First-principles data

tetragonal Ga2V3 (100) (space group P4/mbm), 9.8 Å slab by BEEF-vdW => work function φ 4.52 eV
tetragonal Ga2PoSe4 (space group I4/m) by HSE => heat of formation -0.55 eV per atom
trigonal GeIKO6 (space group P312), neutral interstitial I (I_i), 54-atom simulation cell by DFT-LDA (remark: doubtful: the moment doesn't fit the electron count, so bands are partly filled on this k-mesh) => M_tot per cell 0.704 μ_B, largest single-site spin moment (m_max) 0.078 μ_B
Ti3MoGa2 (space group Cmmm), (100) surface, 8.5 Å film by SevenNet-0 (machine-learned potential) => surface energy σ 1.76 J/m2